* Th3ON2Te3 [I4/mmm]: r2SCAN+rVV10 calculated density 9.00 g/cm³, cohesive energy 6.44 eV per atom, total density of states (TDOS) at EF 0.319 per eV per atom
* NiTa2P [No. 38]: DFT (r2SCAN) calculated density 13.15 g/cm³, cohesive energy 6.73 eV per atom, total density of states (TDOS) at EF 0.435 per eV per atom